Formula; Symmetry; Method; Energy of mixing from Ag2CdO4 and Au2CdO4 in the I41/a structure [meV/atom]
AgAu3Cd2O8; P-1; HSE06; -2.769